First-principles data

compound, space group, system, method, remark, result
low-density amorphous structure of InGaZnO4 at 5.24 grams per cubic centimetre, -, metal with a share of the trapped electrons at interstitial H (charge -1; with two electrons trapped on metals), LAK ΔSCF on r2SCAN geometries, "not checked against measurements; a learned potential made the glass; without the cell's charged background, about 0.2 eV higher per unit of positive charge; some sites may ionize in a larger cell; most sites include a lasting rearrangement of the glass; most sites are probably less stable than at charge +1", "average Zn 2p binding energy shift for 5 sites occupied by Zn, with respect to the Zn average in the defect-free film 0.13 eV; ΔEB(Zn 2p) relative to the Zn average in the defect-free film (minimum of 5 Zn sites) -0.21 eV; Zn 2p BE shift vs. the defect-free film's Zn mean (highest of 5 sites occupied by Zn) 0.61 eV"
diffusion of the substitutional S–Ru-vacancy pair along the Σ3 (111)[1-10] STGB of CsCl-type RuAl, -, -, r2SCAN, "not checked against measurements; the defect's lowest form includes an antisite, and might come apart; a path might leave an antisite behind", "excess migration barrier over bulk for the easiest direction 0.27 eV; migration barrier in the easiest direction minus the bulk's, plus the segregation energy -1.17 eV"
clean (-111) surface of monoclinic HfO2, -, "one impact of a neutral 50 eV Ar atom, angle of incidence 55° (normal = 0°), 1.49 Å from O 0.6 Å below the top and 0.70 Å from Hf 0.9 Å below the top, 0 K", PBEsol on r2SCAN geometries, "not checked against measurements; one trajectory, not a mean", "net energy change of the relaxed slab plus any departed species at rest, relative to the pristine slab and the free projectile 2.26 eV"
"Si(OH)3-OAs(OH)2 + H2F3⁻ reaction in water (Si–O cleavage, cluster model of arsenic-doped oxide)", -, "with 3 extra explicit water molecules and 1 M etchant, via an associative route", ωB97M-V/SMD//B3LYP-D4, this method missed its lab check, ΔEel(separated reactants → product complex) -81.8 kJ mol⁻¹
sapphire (Al2O3), -, "germanium-germanium pair (Ge_Al–Ge_Al), charge -1, spin 1/2, about C1 symmetry, nucleus: Ge with 6 O at 1.90 to 2.14 Å, part of the defect and with the most spin", HSE06, this charge is never the stable one; the isotropic part lacks core polarization, ⁷³Ge Fermi contact hyperfine interaction -1513 MHz; ⁷³Ge anisotropic hf coupling A_aniso (A∥ = A_iso + 2A_aniso) -2.97 MHz
CH3 adsorbed on Si-terminated MnP-type RhSi(011) (axes b < a < c) precovered with 4.4 CH2CHCH2 per nm², -, surface cell area 1.58 nm², optB88-vdW//rev-vdW-DF2, "the same calculation in rev-vdW-DF2 missed its lab check on clean surfaces; the layer rearranges into a higher form than its reference, and a lower one may exist", energy of adsorption (negative = exothermic) -2.06 eV; change in adsorption energy relative to the clean surface (positive = weaker binding) 0.56 eV
(0001)-oriented beta-Si3N4 with surface concentrations of 6.0 NH2/nm2 and 6.0 NH/nm2, -, "reaction Ga-N-H* + TaCl5 → Ga-N-TaCl4* + HCl (next cycle's ligand exchange; following N-H* + GaMe3 → N-GaMe2* + CH4 and then N-GaMe2* + NH3 → N-GaMe(NH2)* + CH4 and then N-GaMe(NH2)* + NH3 → N-Ga(NH2)2* + CH4; the grafted Ga is bonded to one N and one NH2 of the surface), 1.50 nm² supercell", RPBE//r2SCAN+rVV10, r2SCAN+rVV10 missed its lab check on barriers, "ΔE‡, largest minimum-to-saddle rise 0.55 eV; E(TS) − E(separated reactants) -0.39 eV; backward barrier from an intermediate 0.48 eV; overall Ea (max. rise from any state to a later state, incl. desorption) 0.55 eV"
the gas-phase dissociation Hf(NMe2)3(SMe)⁺ → Hf(NMe2)3 + SMe⁺ (rearranged), -, -, ωB97M-V//ωB97X-D3(BJ), not checked against measurements, dissociation energy at 0 K 4.75 eV
"WSSe (Se-W-S upward) atop WSSe (S-W-Se upward), AbA AbA stacked", -, "P = 8 GPa along the layer normal, ABC notation starting at the bottom, uppercase for anion sites", optB86b-vdW, not checked against measurements; sensitive to the choice of valence shells, ΔE (ΔH under pressure) vs. AbA BcB stacking 309.28 meV per unit cell; interlayer spacing d (between the facing atomic planes) 3.269 angstrom
"clean, distorted cubic TaN(100) surface", -, "surface Ta atom (bonded to 5 N, and to Cl and Ta of the adsorbate; 0.5 Å below the adsorbate-free surface's top heavy atom; one of 2 alike) beside intact adsorbed TaCl5, surface coverage 0.65 nm⁻²", r2SCAN ΔSCF on r2SCAN+rVV10 geometries, "its lab check passed, but had no case like this; the thin slab distorts; the surface is metastable, as it has a lower form; the slab is probably too thin, so it may be 0.4 eV off", Ta 4f7/2 relative binding energy (substrate line set to zero) -0.17 eV; ΔBE_initial(Ta 4f7/2) vs. substrate peak -0.33 eV; final-state contribution to the Ta 4f7/2 core-level shift relative to the substrate peak 0.16 eV
splitting of surface-bound HCHO into surface-bound CH2 and one oxygen adatom on rhodium (111) precovered with methylcyclopentadienyl at an areal density of 1.9 nm⁻², -, surface cell area 1.57 nm², r2SCAN+rVV10//rev-vdW-DF2, the same calculation in rev-vdW-DF2 missed its lab check on clean surfaces' barriers; the slab's lower magnetic state isn't used, forward activation barrier from the adsorbed reactant 1.10 eV; transition-state energy relative to the separately adsorbed products 1.43 eV
aqueous Ge–O bond-breaking reaction between H2O and Ge(OH)3-OSiH3 (a molecular model of the oxide of SiGe), -, "microsolvated by 4 additional waters, in pure water, associative channel", LC-ωPBE-D3(BJ)/SMD//B3LYP-D4, this method missed its lab check, "complexation free energy at 25 °C (reactant complex minus separated reactants) 21.3 kJ mol⁻¹; ΔG(INT1, adduct) at 25 °C relative to separated reactants 38.9 kJ mol⁻¹; Gibbs free energy of the second intermediate (adduct) relative to the separated reactants at 25 °C 56.7 kJ mol⁻¹; ΔG(INT3, adduct) vs. separated reactants at 25 °C 51.2 kJ mol⁻¹; Gibbs free energy of the product complex relative to the separated reactants at 25 °C 27.8 kJ mol⁻¹"
aqueous cleavage of the Si-Si bond of Si(OSiH3)2(SiH3)-SiH3 (a cluster model of silicon under its native oxide) by F⁻, -, "with 3 extra explicit water molecules and 1 M etchant, via an associative route", ωB97M-V/SMD//B3LYP-D4, "this method missed its lab check; the change with temperature is unreliable; B3LYP-D4 and ωB97M-V disagree, so the saddle may be misplaced", activation free energy at 80 °C (largest rise from the reactants or any earlier minimum) 67.1 kJ mol⁻¹; log10 of the reaction rate per bond in 1/s from the Eyring equation at 80 °C with 1 M etchant 2.9
amorphous In-Zn-O with In:Zn = 1:2, -, "O atom (bonded to 2 In and 2 Zn at 1.93 to 2.35 Å), defect-free, melt-quenched sample 3", r2SCAN, such values missed their lab check; a learned potential made the glass, ¹⁷O C_Q 1.60 MHz; EFG asymmetry parameter η 0.51
amorphous SiO2 with a surface Si-CH3 density of 4.1 nm⁻², -, "C atom (in a molecule with no bond to the surface; bonded to 3 H and Hf) of intact adsorbed Hf(MeCp)2Me(OMe), surface coverage 0.69 nm⁻²", r2SCAN+rVV10, "one small patch, and a learned potential made the glass", height relative to the topmost heavy atom of the surface before adsorption 2.5 angstrom
Ruddlesden-Popper Sr4Ti3O10 with 2 Sr replaced by Pb per 2 formula units, -, "lowest-energy ordering found, relaxed to zero stress, SG P-1, in-plane axes of the ideal Ruddlesden-Popper cell labeled a ≤ b", LDA, not checked against measurements; functionals disagree on whether it's polar; includes local shifts around the defects, formal-charge ionic polarization 0.0 μC/cm²
MoSi2, I4/mmm, "Ca migration by the vacancy mechanism, on Si's site, paired with a vacancy of Si", RPBE on r2SCAN geometries, not checked against measurements; activation energies built on it missed their lab check, "Em in the (001) plane 1.23 eV; Em (3D), upper bound 2.06 eV; energy of the highest solute–vacancy exchange transition state above the lowest-energy solute–vacancy pair 0.30 eV"
reactant complex of the gas-phase protolysis WHCp2I + HI → WCp2I2 + H2, -, S = 0, ωB97X-D3(BJ), -, entropy relative to the separated reactants at 298 K and 1 bar -138.5 J/(mol K); Hirshfeld charge of the first reactant fragment 0.04 e
gaseous PMe2Ph, -, name: dimethyl(phenyl)phosphine, G0W0@ωB97X-D3(BJ)//ωB97X-D3(BJ), -, "binding energy of the occupied level numbered 7 from the HOMO, degenerate sets counted once 12.8 eV; binding energy of the occupied level numbered 8 from the HOMO, degenerate sets counted once 13.1 eV; binding energy of the occupied level numbered 9 from the HOMO, degenerate sets counted once 14.0 eV; binding energy of the occupied level numbered 10 from the HOMO, degenerate sets counted once 14.5 eV; binding energy of the occupied level numbered 11 from the HOMO, degenerate sets counted once 14.9 eV; binding energy of the occupied level numbered 12 from the HOMO, degenerate sets counted once 15.2 eV"
"ZrSSe (Se-Zr-S upward) on ZrS2, AbC AcB stacked heterobilayer", -, "stacking written from the bottom layer up, anion sites capitalized, lattice mismatch fully accommodated by strain", HSE06-D3(BJ) on r2SCAN+rVV10 geometries, not checked against measurements, potential step (top vacuum minus bottom vacuum) 76.4 mV
wurtzite BeO, P63mc, Gd on Be's site, r2SCAN, "may be far off, from a poor partition", QTAIM charge of the Gd atom with the defect in the +1 charge state 2.07 e; QTAIM charge of the Gd atom with the defect in the 0 charge state 1.54 e; QTAIM charge of the Gd atom with the defect in the -1 charge state 1.62 e; QTAIM charge of the Gd atom with the defect in the -2 charge state 1.18 e; QTAIM charge of the Gd atom with the defect in the -3 charge state 1.21 e
a-In2O3, -, "In atom (bonded to 7 O at 2.10 to 2.38 Å), defect-free, melt-quenched sample 6", HSE06 on r2SCAN geometries, "such values missed their lab check, which had only other elements; a learned potential made the glass", ¹¹⁵In nuclear quadrupole coupling constant (C_Q) 164 MHz
BN, F-43m, "C on N's site next to a vacancy of B, charge -1, spin 1/2, about Cs symmetry, nucleus: N with 4 B at 1.56 to 1.59 Å, 2.48 Å from the atom with the most spin, mean of 2 alike", PBEsol on HSE06 geometries, -, ¹⁴N isotropic hyperfine coupling constant 4.82 MHz; ¹⁴N dipolar HFCC A_dip (A∥ = A_iso + 2A_dip) 2.00 MHz; ¹⁴N NQCC 0.06 MHz; atomic spin population (Voronoi partitioning) 0.032 electrons
amorphous Zn2SiO4, -, "reaction Si-O + H2 → Si-H + H-O of one molecule with one Si-O bond, lowest found in a search over such bonds", r2SCAN on r2SCAN+rVV10 geometries, the same calculation in r2SCAN+rVV10 missed its lab check on reaction energies; a learned potential made the glass; the search is unsure in glasses with a metal; reducing the cations instead may be far more favourable, ΔEr with respect to the isolated gas molecule and the empty glass host (exothermic if < 0) 0.34 eV
copper substituted for silicon at the coincidence interface between silicon-terminated CoSi2(111) and ruthenium (0001), -, "areal solute density 1/0.86 nm⁻², commensurate 7:13 surface cells, θ = 5.2°, ε(Ru) = 2%, 2%", RPBE, "not checked against measurements; an idealized interface, with no sites tried inside the Ru", "segregation energy at the most stable site, relative to a substitutional site in bulk CoSi2 (negative = favorable segregation) -0.41 eV"
periclase (MgO), -, "nitrogen-lithium pair (N_O–Li_Mg), charge -1, spin 1/2, about C4v symmetry, nucleus: Mg with 5 O at 2.06 to 2.11 Å and 1 N at 2.14 Å, 2.14 Å from the atom with the most spin", HSE06, the isotropic part lacks core polarization, ²⁵Mg isotropic hyperfine coupling constant -11.3 MHz; b(²⁵Mg) = (A∥ − a)/2 -2.41 MHz
β-Ga2O3, "C2/m, No. 12", "sodium-for-gallium substitution, 6-fold O-coordinated Ga site, mean distance 2.00 Å, total magnetic moment 2 μB for q = +2 and 1 μB for q = +1", r2SCAN, one charge would lose its carrier to a band; this method missed its lab check, (2+/+) level relative to the valence band maximum -0.13 eV; (2+/+) level's depth below the conduction band minimum 3.15 eV
NH2 on C2H5/Ru(0001) at a precoverage of 3.9 C2H5/nm², -, surface cell area 1.02 nm², rev-vdW-DF2, this method missed its lab check on clean surfaces, formation energy relative to NH3(g) and H2(g) -0.51 eV; change in adsorption energy relative to the clean surface (positive = weaker binding) 0.23 eV
InP (space group F-43m) doped with 3.1×10²⁰ cm⁻³ Sn occupying 1.56% of the P sublattice, -, "ordered doping with neutral centers, lattice parameters constrained to undoped r2SCAN+rVV10 values, excluding spin-orbit coupling", r2SCAN, not checked against measurements; its carriers are neither clearly free nor bound, magnetic moment per dopant atom 0.58 Bohr magnetons; Sn magnetic moment 0.09 Bohr magnetons; magnetic moment on the atoms neighboring Sn 0.05 Bohr magnetons
amorphous Ga-Zn oxide (Ga:Zn = 2:1), -, "Zn atom (neighbours O at 1.98, 2.00 and 2.01 Å; H at 1.63 Å; nearest metal Ga at 2.77 Å; 1.63 Å from the defect) at interstitial H (charge -1; as H on metal; nearest metals Zn at 1.6 Å, Ga at 1.8 Å, Ga at 2.9 Å, Zn at 3.1 Å and Zn at 3.2 Å)", HSE06 on r2SCAN geometries, such values missed their lab check; a learned potential made the glass; usually not the lowest form at this charge, ⁶⁷Zn quadrupolar coupling constant C_Q 18.3 MHz; EFG asymmetry parameter η 0.81
TiSi2, Cmcm, "interstitial Ar, under 1 bar of Ar, if no compound forms", PBEsol on rescaled r2SCAN geometries, "not checked against measurements; the lowest interstitial has a host atom off its site, which may take a high barrier to reach; the small cell strains the interstitial, raising its energy", log₁₀ solubility of Ar (Ar/host atomic ratio) at 100 °C -150.4; log₁₀ solubility of Ar (Ar/host atomic ratio) at 400 °C -86.5; log₁₀ solubility of Ar (Ar/host atomic ratio) at 800 °C -56.8
"Si(100)-(2×1), with one Cl on each dimer atom", -, "F atom (bonded to Si of the surface; one of 3 alike) of reacted ClF3 (split into Cl (on Si) and 3 × F (on Si)), coverage 0.85 per nm²", r2SCAN ΔSCF on r2SCAN+rVV10 geometries, not checked against measurements; other products may be lower, "F 1s core-electron binding-energy shift relative to molecular ClF3 in the gas phase, F bound to Cl, mean over 3 atoms -1.38 eV; initial-state contribution to the F 1s XPS shift relative to F bonded to Cl in the isolated ClF3 molecule, averaged over 3 such atoms -0.38 eV; core-hole screening (final-state) term of the F 1s shift relative to F bonded to Cl in gaseous ClF3, a 3-atom average -1.00 eV"